1. B1 MgO, Heᵢ diffusion, path: the lowest for long-range travel, charge 0: r²SCAN (remark: not checked against measurements) Em(ΔV/V0 = -1.5%, hydrostatic strain) 0.838 eV, Em(ΔV/V0 = +1.5%, hydrostatic strain) 0.736 eV, migration energy at -2% biaxial strain in the (001) plane for the most favorable orientation 0.670 eV, migration energy at +2% biaxial strain in the (001) plane for the most favorable orientation 0.440 eV, migration energy at -1% strain under uniaxial stress along [110], most favorable orientation 0.771 eV, migration energy at +1% strain under uniaxial stress along [110], most favorable orientation 0.658 eV